ZrVCo2Si2 in Pmn21 / DFT-PBE / formation energy: -0.69 eV per atom